First-principles data

formula & space group & case & theory & remark & result \\
\hline
amorphous In-Ga-Zn oxide (In:Ga:Zn = 3:1:1) & - & Ga atom (bonded to 4 O at 1.83 to 1.97 Å), defect-free, quenched sample 5 & r2SCAN with semicore states & such values missed their lab check; a learned potential made the glass & quadrupole coupling C_Q of ⁷¹Ga 24.8 MHz \\
monoclinic HfO2 & #14 & complex of Nb incorporated on the Hf sublattice and an O-site vacancy (Nb(Hf)–V(O)), global-minimum configuration found for each charge state & DFT-r2SCAN & not checked against measurements & transition level above valence band (0/-1) 3.86 eV; pressure coefficient of the transition level's height above the valence band (0/-1) 23 meV/GPa; pressure coefficient of the transition level's depth below the conduction band (0/-1) -18 meV/GPa \\
β-Si3N4(0001) with 6.0 NH2 and 6.0 NH per nm² & - & band of the twist of NH2 bonded to Hf and Si (mixed with the N-N stretch of NH2 bonded to Hf and N; wag of NH2 bonded to Hf and N; the higher in wavenumber of 2 such; 2 modes per cell) at the reacting site after the step N-HfCl3* + N2H4 → N-HfCl2(NHNH2)* + HCl (earlier: HfCl4 binds at N-H and loses Cl as HCl), 1.5 nm² cell & r2SCAN+rVV10 & such values missed their lab check in r2SCAN+rVV10; the product may have lower forms & harmonic wavenumber of the band's lowest mode 1032 cm-1; harmonic wavenumber of the band's highest mode 1043 cm-1; harmonic wavenumber (as seen by a field normal to the surface) 1038 cm-1; harmonic wavenumber (as seen by a field parallel to the surface) 1032 cm-1 \\
Ga-site vacancy close to the HfO2/GaN(0001) interface & - & 4.2 Å into the GaN from interface 2, the N face, (000-1), of GaN against HfO2, at a site bonded to 4 N, Fermi level at the VBM of GaN, against α-Ga & DFT-r2SCAN & one site in one model; the defect moves or rebonds away from this site; includes a wider rearrangement of the stack; not checked against measurements & formation energy (charge +3) 5.38 eV \\
the aqueous oxidation of the Si-Ge bond of Si(OH)3-Ge(GeH3)3 (a cluster model of SiGe) by H2O2 & - & 3 further explicit waters, etchant at 1 mol/L, multistep oxidation & PBE0-D3(BJ)/SMD//B3LYP-D4 & this method missed its lab check; ωB97M-V's barriers for Ge and SiGe are far above those from measured etch rates & Gibbs energy barrier at 25 °C (largest rise from the reactants or any minimum reached first) 76.2 kJ/mol; log10 of the Eyring rate per bond in s⁻¹ (25 °C, 1 mol/L of etchant) -0.6 \\
H at the Σ9 (114)[1-10] symmetric tilt grain boundary in fcc Cu & - & interstitial, 3.69 solute atoms per nm² & r2SCAN + Landauer transport & this method missed its lab check on pure metals' clean boundaries; a lower structure may exist; may not be converged & specific resistance added to the clean boundary's 0.101 fΩ m²; specific resistance 0.219 fΩ m²; mean electron reflection probability 19.9 %; Landauer conductance per area 0.9073 ×10¹⁵ S/m² \\
CO adsorbed on Cl-terminated Ge(111), with one Cl on each top Ge atom & - & molecular adsorbate, areal density 0.80 nm⁻² & r2SCAN+rVV10 & - & shortest nonbonded distance from adsorbate C to surface Cl 3.54 Å; largest change in C-O bond length on adsorption 0.000 Å \\
baddeleyite (O2Zr) & - & complex of Cl incorporated on the O sublattice and Si incorporated on the Zr sublattice (Cl(O)–Si(Zr)), charge 0, spin 1/2, on the O site with 3 Zr at a mean 2.09 Å, about C1 symmetry, nucleus: O with 4 Zr at 2.14 to 2.30 Å, 3.83 Å from the atom with the most spin & r2SCAN on HSE06 geometries & this charge is never the stable one & quadrupole coupling eQVzz/h of ¹⁷O -0.56 MHz; net spin on the atom (in its Voronoi cell) 0.030 electrons \\
TiN(111) with NH adsorbed at 100% of the lattice positions that the next N atoms would occupy & - & adsorbed product of the step N-H* + TiI4 → N-TiI3* + HI, surface concentration Γ = 1.08 nm⁻² & r2SCAN on r2SCAN+rVV10 geometries & an idealized termination; the product may have lower forms & work function with the adsorbate 5.66 eV \\
CH2OH on chd-precovered Ru(0001) (1.9 chd/nm²) & - & 1.59 nm² cell, chd: 1,3-cyclohexadiene & RPBE//rev-vdW-DF2 & the same calculation in rev-vdW-DF2 missed its lab check on clean surfaces & formation energy (against CH4(g), H2O(g) and H2(g)) 1.95 eV \\
clean platinum (111) surface & - & ordered monolayer of the phosphonic acid C12H27O3P (R-PO(OH)2 → RPO3H* + ½ H2, R = dodecyl) & BEEF-vdW on rev-vdW-DF2 geometries & this kind of calculation missed its lab check; at one density or more, includes a rearrangement of the surface & packing density with the lowest energy per molecule (out of 3.75, 4.28 and 5) 3.75 molecules/nm² \\
α-cristobalite SiO2(101) slab with 4.9 single Si–OH groups per square nanometer of surface & - & reaction O-Zr(NEtMe)3* + H2 → O-ZrH(NEtMe)2* + HNEtMe (co-reactant's ligand exchange; following O-H* + Zr(NEtMe)4 → O-Zr(NEtMe)3* + HNEtMe; the grafted Zr is bonded to one O and one OH of the surface), simulation cell of area 1.63 nm² & r2SCAN+rVV10 & - & length of the new Zr-H bond in the product 1.96 Å \\
zircon (O4SiZr) & - & complex of Y incorporated on the Zr sublattice and Y incorporated on the Zr sublattice (Y(Zr)–Y(Zr)), global-minimum configuration found for each charge state & DFT-HSE06 & the spin is unsure; the supercell may bias an open shell's anisotropy; not checked against measurements & lowest principal value of the elastic dipole (positive if it expands the crystal) (charge 0) 20.5 eV; middle principal value of the elastic dipole (positive if it expands the crystal) (charge 0) 25.2 eV; highest principal value of the elastic dipole (positive if it expands the crystal) (charge 0) 29.7 eV \\
clean aluminum (111) surface & - & ordered monolayer of the phosphonic acid C8H19O3P (R-PO(OH)2 → RPO3H* + ½ H2, R = octyl), molecules packed at 4.84 per nm², 1 to a cell & BEEF-vdW on rev-vdW-DF2 geometries & this kind of calculation missed its lab check; such changes were mostly too negative; a thicker slab binds a little more weakly & change in work function on coating -2.02 eV \\
aqueous cleavage of the Sn-O bond of Sn(CH3)(OH)2-OSn(OH)2CH3 (a cluster model of a tin-oxo resist) by Cl⁻ & - & plus 3 explicit H2O, etchant conc. 1 M, route beginning with attachment of the incoming group to the metal & r2SCAN-D4/SMD//B3LYP-D4 & this method missed its lab check; includes the metal's uptake of water; the metal may hold too few waters; forms with a further bridge, which can be much lower, were left out & Gibbs energy of the reactant complex relative to the separated reactants (25 °C) -15.0 kJ/mol; Gibbs energy of the first transition state relative to the separated reactants (Sn-Cl forms, 25 °C) -7.6 kJ/mol; Gibbs energy of the second transition state relative to the separated reactants (Sn-O breaks, 25 °C) -8.2 kJ/mol; Gibbs energy of the product complex relative to the separated reactants (25 °C) -21.5 kJ/mol \\
a-InZnO (In:Zn = 1:2) & - & O atom (bonded to 1 In and 3 Zn; 3.56 Å from the defect) at an O vacancy holding one H (charge +1; as H on metal; the missing O was bonded to 4 Zn; nearest metals Zn at 1.9 Å, Zn at 1.9 Å, Zn at 2.0 Å, Zn at 2.5 Å and Zn at 3.5 Å) & DFT-r2SCAN & such values missed their lab check; a learned potential made the glass & quadrupole coupling C_Q of ¹⁷O -1.51 MHz; field-gradient asymmetry η 0.83 \\
the reaction N2H4* + F* → NH2NH* + HF* on Mo(321) precovered with 10.8 F per nm² & - & 1.11 nm² cell & RPBE//rev-vdW-DF2 & not checked against measurements; the layer rearranges into a higher form than its reference, and a lower one may exist & reaction energy (each species adsorbed separately) 0.23 eV \\
AlN & - & complex of Ge incorporated on the Al sublattice and an Al-site vacancy (Ge(Al)–V(Al)), charge -1, spin 1/2, about Cs symmetry, nucleus: Al with 4 N at 1.87 to 1.91 Å, 1.87 Å from the atom with the most spin & PBEsol on HSE06 geometries & - & quadrupole coupling eQVzz/h of ²⁷Al 5.07 MHz; net spin on the atom (in its Voronoi cell) 0.003 electrons \\
amorphous In-Ga-Zn oxide (In:Ga:Zn = 1:2:1) & - & Zn atom (bonded to 5 O; 3.45 Å from the defect) at interstitial H (charge -1; as H on metal; nearest metals Ga at 1.5 Å, Ga at 2.6 Å, Ga at 2.8 Å, Ga at 3.4 Å and Zn at 3.4 Å) & LAK on r2SCAN geometries & such values missed their lab check; a learned potential made the glass; usually not the lowest form at this charge; includes a lasting rearrangement of the glass & quadrupole coupling C_Q of ⁶⁷Zn 25.2 MHz \\
initially clean Rh(111) after adsorption of 8.0 I atoms per nm² & - & reaction HI(g) → I(surface) + 1/2 H2(g), cell area 0.75 nm² & r2SCAN+rVV10 & this method missed its lab check; r2SCAN+rVV10's magnetism here may be an artefact & mean reaction energy (from zero up to this coverage) -1.59 eV \\
Cd-doped AlSb (F-43m, 6.25% of Al sites substituted, 1.1×10²¹ cm⁻³) & - & regular array of uncharged dopant atoms, r2SCAN+rVV10-optimized cell of the undoped host, spin-orbit effects omitted & DFT-r2SCAN & not checked against measurements & Fermi level below the valence band edge (undoped host with as many holes in jellium) 0.271 eV \\
HfO4Zr & #7 & complex of W incorporated on the Hf sublattice and Y incorporated on the Zr sublattice (W(Hf)–Y(Zr)), polar orthorhombic phase, Hf and Zr in alternate (001) planes, charge -1, spin 1, about C1 symmetry, nucleus: Zr with 7 O at 2.04 to 2.25 Å, 3.44 Å from the atom with the most spin & DD-PBE0 on HSE06 geometries & hardly checked against measurements for such a metal; the isotropic part is numerically unsure by about 3 MHz; the isotropic part lacks core polarization & isotropic ⁹¹Zr hyperfine coupling a -6.85 MHz \\
bare W(110) & - & band of the C-C stretch of CH3 bonded to C (mixed with the wag of CH2 bonded to C and Ru; rock of CH2 bonded to C and Ru; the higher in wavenumber of 2 such; one mode per cell) at the reacting site after the step Ru(dmbd)(CO)3 → Ru(dmbd)(CO)2* + CO* (dmbd = 2,3-dimethylbutadiene), 1.1 nm² cell & rev-vdW-DF2 & the product may have lower forms & mean length of the stretching bonds 1.503 Å \\
non-crystalline HfO2 on top of a single MoS2 monolayer & - & Hf atom (bonded to 5 O at 1.95 to 2.24 Å and 1 F at 2.18 Å; bonded to the added F; 2.3 Å into the amorphous HfO2 from the interface) at an O vacancy with added F (charge +1; 1.0 Å into the amorphous HfO2 from the interface) in a stack & HSE06 on HSE06+D3(BJ) geometries & one small model of the interface & intrinsic-atomic-orbital (IAO) charge of Hf (ground state) 1.51 e \\